{"compound": "Ti–N bond cleavage in Ti(OH)3-NHTi(OH)3 (a cluster model of an oxidized titanium nitride surface) by H2PO4⁻ in aqueous solution", "system": "3 additional explicit water molecules, 1 M etchant, pathway in which the metal first binds the incoming group", "method": "ωB97M-V/C-PCM//B3LYP-D4", "remark": "this method missed its lab check; a lower path may exist; another path, with a much lower barrier, may be taken instead; the metal has fewer neighbors than in many solids, so may react far more easily than its film; the metal may hold too few waters; ωB97M-V's barriers on metals are below measured ones; forms with a further bridge, which can be much lower, were left out", "largest free energy barrier at 25 °C measured from the reactants or any preceding minimum [kJ mol⁻¹]": 39.9, "log10 of the reaction rate per bond in 1/s from the Eyring equation at 25 °C with 1 M etchant": 5.8}
{"compound": "cleavage of the Si–O bond in the Al silicate model cluster SiF3-OAl(OH)2(H2O) by aqueous HF in the presence of H3O⁺", "system": "1 M pre-complexed etchant, +3 explicit H2O, associative route", "method": "ωB97M-V/C-PCM//B3LYP-D4", "remark": "this method missed its lab check; the metal has fewer neighbors than in many solids, so may react far more easily than its film; the metal may hold too few waters; forms with a further bridge, which can be much lower, were left out", "largest free energy barrier at 25 °C measured from the reactants or any preceding minimum [kJ mol⁻¹]": 42.8, "per-bond log10 TST rate (rate in s⁻¹) for 1 M preassociated etchant at T = 25 °C": 5.3}
{"compound": "Si–N bond scission by N(CH3)4⁺/OH⁻ in water for the Si(NH2)2(OH)-NH2 cluster model of silicon nitride", "system": "1 M pre-complexed etchant, +3 explicit H2O, associative route", "method": "r²SCAN-D4/SMD//B3LYP-D4", "remark": "this method missed its lab check; ωB97M-V's Si-N barriers are far below those from measured etch rates", "largest free energy barrier at 25 °C measured from the reactants or any preceding minimum [kJ mol⁻¹]": 63.6, "per-bond log10 TST rate (rate in s⁻¹) for 1 M preassociated etchant at T = 25 °C": 1.6}
{"compound": "the aqueous cleavage of the Si-N bond of Si(NH2)2(OH)-NH2 (a cluster model of silicon nitride) by HF with H3PO4", "system": "3 further explicit waters, etchant at 1 mol/L, its parts already together, associative path", "method": "r²SCAN-D4/SMD//B3LYP-D4", "remark": "this method missed its lab check; ωB97M-V's Si-N barriers are far below those from measured etch rates", "Gibbs free energy barrier at 25 °C (largest rise from the reactants or any preceding minimum, including off-path minima) [kJ mol⁻¹]": 41.9, "per-bond log10 TST rate (rate in s⁻¹) for 1 M preassociated etchant at T = 25 °C": 5.4}
{"compound": "H3PO4-assisted Si-N hydrolysis step in aqueous etching of SiCN (modeled by the Si(OH)3-NHSi(CH3)3 cluster)", "system": "3 added explicit waters, c(etchant) = 1 mol/L, along the associative path", "method": "ωB97M-V/C-PCM//B3LYP-D4", "remark": "this method missed its lab check; ωB97M-V's Si-N barriers are far below those from measured etch rates", "largest free energy barrier at 25 °C measured from the reactants or any preceding minimum [kJ mol⁻¹]": 31.6, "log10 of the reaction rate per bond in 1/s from the Eyring equation at 25 °C with 1 M etchant": 7.3}
{"compound": "aqueous cleavage of the Ge-Si bond of GeH2-Si on an edge of a ten-atom cage cut from silicon and capped with H, as on a (100) face, with Si elsewhere (a cluster model of SiGe) by HF2⁻", "system": "3 extra explicit H2O, [etchant] = 1 M, direct route, no adduct", "method": "ωB97M-V/C-PCM//B3LYP-D4", "remark": "this method missed its lab check; ωB97M-V's barriers for Ge and SiGe are far above those from measured etch rates", "largest free energy barrier at 25 °C measured from the reactants or any preceding minimum [kJ mol⁻¹]": 162.5, "log10 of the reaction rate per bond in 1/s from the Eyring equation at 25 °C with 1 M etchant": -15.7}
{"compound": "aqueous cleavage of the Ga-O bond of Ga(OH)2(H2O)-OZn(OH)(H2O)2 (a cluster model of an oxide of In, Ga, Zn or Sn, such as IGZO or ITO) by oxalic acid", "system": "3 additional explicit water molecules, 1 M etchant, pathway in which the metal first binds the incoming group", "method": "ωB97M-V/C-PCM//B3LYP-D4", "remark": "this method missed its lab check; the metal has fewer neighbors than in many solids, so may react far more easily than its film; the metal may hold too few waters; ωB97M-V's barriers on metals are below measured ones; forms with a further bridge, which can be much lower, were left out", "largest free energy barrier at 25 °C measured from the reactants or any preceding minimum [kJ mol⁻¹]": 60.1, "log10 of the reaction rate per bond in 1/s from the Eyring equation at 25 °C with 1 M etchant": 2.3}
{"compound": "aqueous cleavage of the Si-As bond of SiH2(OH)-AsH2 (a cluster model of arsenic-doped silicon) by HF with H3O⁺", "system": "1 M pre-complexed etchant, +3 explicit H2O, associative route", "method": "ωB97M-V/C-PCM//B3LYP-D4", "remark": "this method missed its lab check", "largest free energy barrier at 25 °C measured from the reactants or any preceding minimum [kJ mol⁻¹]": 60.1, "per-bond log10 TST rate (rate in s⁻¹) for 1 M preassociated etchant at T = 25 °C": 2.3}
{"compound": "wet-etch step in which HF in water breaks the Ge-O bond of Ge(OH)3-OSiH3 (cluster model of the oxide formed on SiGe)", "system": "without additional explicit water molecules, etchant 1 mol L⁻¹, associative route other than the lowest path found", "method": "LC-ωPBE-D3(BJ)/SMD//B3LYP-D4", "remark": "this method missed its lab check", "largest free energy barrier at 25 °C measured from the reactants or any preceding minimum [kJ mol⁻¹]": 80.8}
{"compound": "attack of H3PO4(aq) that breaks the Si–N bond of Si(OH)3-NHSiH3 (a cluster representing silicon nitride)", "system": "6 added explicit waters, c(etchant) = 1 mol/L, along the associative path", "method": "ωB97M-V/C-PCM//B3LYP-D4", "remark": "this method missed its lab check; ωB97M-V's Si-N barriers are far below those from measured etch rates", "largest free energy barrier at 25 °C measured from the reactants or any preceding minimum [kJ mol⁻¹]": 41.5, "log10 of the reaction rate per bond in 1/s from the Eyring equation at 25 °C with 1 M etchant": 5.5}
{"compound": "aqueous oxidation of the Si-H bond of SiH-H on an edge of a ten-atom cage cut from silicon and capped with H, as on a (100) face (a cluster model of silicon) by peracetic acid with HF", "system": "+3 explicit H2O, [preassociated etchant] = 1 M, one-step oxidation", "method": "r²SCAN-D4/SMD//B3LYP-D4", "remark": "this method missed its lab check; another saddle is lower in this method", "largest free energy barrier at 25 °C measured from the reactants or any preceding minimum [kJ mol⁻¹]": 81.1, "per-bond log10 TST rate (rate in s⁻¹) for 1 M preassociated etchant at T = 25 °C": -1.4}
{"compound": "Si-Si bond-breaking attack of HF2⁻(aq) on the SiH2(SiH3)-SiH3 cluster model of silicon", "system": "4 added explicit waters, c(etchant) = 1 mol/L, along the associative path", "method": "PBE0-D3(BJ)/SMD//B3LYP-D4", "remark": "this method missed its lab check", "largest free energy barrier at 25 °C measured from the reactants or any preceding minimum [kJ mol⁻¹]": 109.2, "log10 of the reaction rate per bond in 1/s from the Eyring equation at 25 °C with 1 M etchant": -6.3}